low-density amorphous structure of InGaZnO4 at 5.53 grams per cubic centimetre, Zn atom (bonded to 4 O; 2.90 Å from the defect) at interstitial H (charge -1; as a hydroxyl; nearest metals In at 2.5 Å, Ga at 2.6 Å, In at 2.8 Å, In at 2.8 Å and Zn at 2.9 Å) | r2SCAN (remark: not checked against measurements; a learned potential made the glass; it may ionize in a larger cell; metals trap two of the electrons, and in HSE06 such forms are almost never as stable as charge +1; without the cell's charged background, about 0.2 eV higher per unit of positive charge; with the core hole its sign may differ) | ΔE_B(Zn 1s, initial state) with respect to the pristine-film Zn average -0.02 eV | initial-state Zn 1s core-level shift (CLS) from the same atom's binding energy in the pristine structure -0.20 eV